Computed values

Compound; Symmetry; lab value; Theory; Heat of formation [eV atom⁻¹]
Y3PbB; Pm-3m, no. 221; -; r²SCAN; -0.56
KNbS3; Cmcm, no. 63; -; r2SCAN+rVV10; -1.26
BaZn8; Fm-3m; -; r²SCAN; -0.12
lithium triborate; P21, no. 4; Li2B6O10 (Pna21): formation enthalpy = -1113.7 kcal/mol (polycrystal, 298 K, solution calorimetry); PBE; -2.32
PbHf(BO3)2; P21, no. 4; -; r²SCAN; -2.69
KMgInSb2; Pnma; -; r2SCAN+rVV10; -0.50
Ag3FeCl6; R3, no. 146; -; r2SCAN+rVV10; -0.86
LiHf2N3; Cmcm, no. 63; -; r²SCAN; -1.66
LiAlAsCl7; P63mc; -; r2SCAN+D4; -1.46
Hf3Ir5Cu; P-62m, no. 189; -; r²SCAN; -0.65
FeGa2O4; I41/amd, no. 141; -; r2SCAN+rVV10; -1.90
potassium hexafluoroniobate; Cmcm, no. 63; -; PBE; -3.17